Simulation summary

compound; symmetry; method; absorption of a small sphere in water (400 to 700 nm) [μm²/μm³]; absorption of a small sphere in water (700 to 1350 nm) [μm²/μm³]
Hf6AgAs2; P-62m; r²SCAN; 14; 4.3